First-principles data

monoclinic ZrO<sub>2</sub> in P2<sub>1</sub>/c, Sr-vacancy pair (Sr<sub>Zr</sub>–V<sub>O</sub>), defect charge -1, S = 1/2, O position (3 × Zr, d<sub>avg</sub> = 2.09 Å), ~C1 point symmetry by r2SCAN on HSE06 geometries -> net spin on all the O atoms 0.29 electrons, net spin on all the Sr atoms 0.15 electrons, net spin on all the Zr atoms 0.56 electrons
antiferrodistortive SrTiO<sub>3</sub>, Pd-on-Ti substitution, defect charge -1, electron spin 1/2, point symmetry ~C1 by DD-PBE0 on HSE06 geometries (remark: some of the distortion may be the host's own) -> net spin on all the O atoms 0.30 electrons, net spin on all the Pd atoms 0.61 electrons, net spin on all the Sr atoms -0.01 electrons, net spin on all the Ti atoms 0.09 electrons